First-principles data

Rh(cyclo[CH2CH2CHCHCH2CHCHCH])(ads) on rhodium (100) by rev-vdW-DF2 => adsorbate net charge from Bader charge analysis 0.01 e, work function change upon adsorption at one adsorbate per 1.16 nm² -1.08 eV, top harmonic vibrational frequency of the adsorbed species 3014 cm⁻¹
amorphous Ga-Zn oxide (Ga:Zn = 2:1), O atom (bonded to 2 Ga and 1 Zn; 2.93 Å from the defect) at an O vacancy (charge 0; the missing O was bonded to 3 Ga; nearest metals Ga at 1.4 Å, Ga at 1.9 Å, Ga at 2.7 Å, Zn at 3.2 Å and Ga at 3.5 Å) by r²SCAN (remark: not checked against measurements; a learned potential made the glass; with the core hole its sign may differ) => initial-state O 1s core-level binding energy shift relative to the O average in the defect-free film 0.04 eV, initial-state O 1s core-level binding energy shift relative to the same atom in the defect-free structure -0.07 eV
EtSH adsorbed on bare β-Si3N4(10-10), coverage 0.76 per nm², intact by r2SCAN+rVV10 => shortest interfacial S-Si bond, adsorbate S to substrate Si 2.29 Å, largest Δr(S–C) upon adsorption 0.035 Å
amorphous mixed oxide of indium, gallium and zinc in the atomic proportions 3:1:1, In atom (bonded to 5 O; to 6 O without the defect; 2.21 Å from the defect) at an O vacancy (charge +2; the missing O was bonded to 3 In; nearest metals In at 2.2 Å, In at 2.5 Å, In at 3.1 Å, Ga at 3.5 Å and In at 3.5 Å) by r²SCAN (remark: such values missed their lab check, which had only other elements; a learned potential made the glass) => quadrupole coupling constant C_Q of ¹¹⁵In -147 MHz, ηQ 0.40